Calculations on polar o-ZrO<sub>2</sub> with 6.25% of the cations replaced by Y and 1.56% of the O sites left vacant as compensation (epitaxially strained to the (001) plane of the polar phase at -1% biaxial strain, in its own lowest-energy orientation, single Zr<sub>30</sub>Y<sub>2</sub>O<sub>63</sub> SQS) with DFT-r2SCAN (remark: not checked against measurements) yield a total energy relative to the ferroelectric orthorhombic (Pca2_1) film of 0.0 meV per formula unit. With DFT-r2SCAN, we obtain for antipolar orthorhombic (Pbca) ZrO2 with Ge on 6.25% of the cation sites (clamped to the polar phase's (111) plane at +2% biaxial strain, in its own lowest orientation, one quasi-random Zr30Ge2O64 cell) (remark: not checked against measurements; the polar phase is strongly distorted) a total energy relative to the ferroelectric orthorhombic (Pca2_1) film of 52.1 meV per formula unit. With DFT (LDA), we obtain for antipolar orthorhombic (Pbca) Hf0.5Zr0.5O2 with Ga on 6.25% of the cation sites and compensating vacancies on 1.56% of the O sites (clamped to the polar phase's (001) plane at 0% biaxial strain, in its own lowest orientation, one quasi-random Hf15Zr15Ga2O63 cell) (remark: not checked against measurements) a total energy relative to the ferroelectric orthorhombic (Pca2_1) film of -3.6 meV per formula unit. Calculations on Ce-doped polar orthorhombic ZrO<sub>2</sub> (Pca2₁) with Ce on 6.25% of cation sites (epitaxially strained to the (111) plane of the polar phase at 0% biaxial strain, in its own lowest-energy orientation, single Zr<sub>30</sub>Ce<sub>2</sub>O<sub>64</sub> SQS) with DFT-PBEsol (remark: not checked against measurements) yield a total energy relative to the ferroelectric orthorhombic (Pca2_1) film of 0.0 meV per formula unit.